## tetragonal Al1 Ta2 W1 (No. 123), (110) surface, 4.7-Å-thick slab
r²SCAN results
average nearest-neighbour interatomic distance: 2.674 Å
distance between the top and bottom atomic planes of the slab: 3.245 Å
closest atom–atom distance: 2.605 Å

## zirconium monotelluride, film with its surfaces parallel to the (110) planes, roughly 10 Å in thickness, outermost Te sites occupied by Se
PBEsol results
average nearest-neighbour interatomic distance: 2.790 Å
thickness excluding van der Waals radii: 9.467 Å
shortest interatomic distance between a substituted site and the remainder of the film: 2.663 Å